Calculated properties

Compound	Space group	Method	Remark	net spin moment [μB/atom]
WSeS	P6<sub>3</sub>mc	HSE06+D3	-	0.00
Cd<sub>11</sub>Zn<sub>4</sub>InPTe<sub>15</sub>	Cm	HSEsol	-	0.00
Ga<sub>3</sub>PSe<sub>3</sub>	C222<sub>1</sub>	r²SCAN+rVV10	-	0.00
Ir6BeZnGa4	P4mm	GGA-PBEsol	-	0.00
CuCoTe<sub>2</sub>	P-3m1	r²SCAN+rVV10	-	0.00
Li<sub>2</sub>BaSrSb<sub>2</sub>	P-3m1	r²SCAN	-	0.00
CeOsSi	P4/nmm	r²SCAN	the magnetic order is undecided	0.00
TiVP<sub>4</sub>	Cm	r²SCAN	-	0.00